Calculated properties

formula & symmetry & system & experiment & functional & remark & surface energy per unit area [J/m²] \\
\hline
rutile TiO₂ (001) surface & - & 5.9 Å film & TiO2 (rutile, P42/mnm): mean surface energy = 2.2 J/m² (surface enthalpy) & revPBE & doubtful: it includes the strain energy of another functional's geometry & 0.64 \\
MgScPtSi & P63mc & (10-10) surface, 3.7 Å film & - & GGA-PBEsol & - & 1.65 \\
ZrSi₂ (110) surface & Fddd & 11.0 Å film & - & GGA-PBEsol & doubtful: it includes the strain energy of another functional's geometry & 2.28 \\
ZrTiNb₂N₄ (010) surface & C2/m & 4.7 Å film & - & PET-MAD-S 1.6 (machine-learned potential) & - & 2.75 \\
ordered PbS₀.₆Te₀.₄ (112̄0) surface & R3̄m & 8.6 Å film & - & GGA-PBEsol & - & 0.32 \\
C54 TiSi2 & Fddd & (010) surface, 10.2 Å film & - & GGA-PBE & doubtful: it includes the strain energy of another functional's geometry & 1.92 \\
AgCuAs₂S₂ (100) surface & Pmn2₁ & 7.6 Å film & - & RPBE & doubtful: it includes the strain energy of another functional's geometry & 0.23 \\
wurtzite GaP (112̄0) surface & P6₃mc & 3.8 Å film & GaP (F-43m): surface energy = 1.5 J/m² (single crystal, (110) face, indentation bend fracture) & GGA-PBEsol & - & 0.67 \\